Simulation summary

With ωB97X-D3(BJ), we obtain for gaseous RuS2⁻ (quartet, anion of: ruthenium disulfide) (remark: a ground state's spin is unsure) a Ru(center)–S(ligand) distance of 2.099 angstrom and an angle S-Ru-S of 122 deg.
Calculations on gaseous RuS3 (name: ruthenium trisulfide) with ωB97X-D3(BJ) yield a Ru(center)–S(ligand) distance of 2.024 angstrom and an angle S-Ru-S of 120 deg.
With ωB97X-D3(BJ), we obtain for gaseous RuS2 (name: ruthenium disulfide) (remark: a ground state's spin is unsure) a Ru(center)–S(ligand) distance of 2.022 angstrom and an angle S-Ru-S of 117 deg.